Calculated properties

## Ti2SnO6 in C222, no. 21
SevenNet-0 (machine-learned potential) results
formation energy: -2.5 eV atom⁻¹